Simulation summary

| formula | functional | remark | first-neighbor distance to Ru at the foot of the step [Å] | adatom Bader charge at the step's foot [e] | absolute value of the Hirshfeld magnetic moment at the step's foot [μB] |
|---|---|---|---|---|---|
| isolated Ru adatom at the A-type step (square microfacet) of Ru(0001), with every third edge site occupied by Ta | PBEsol | the added element's arrangement is assumed | 2.46 | -0.05 | 0.00 |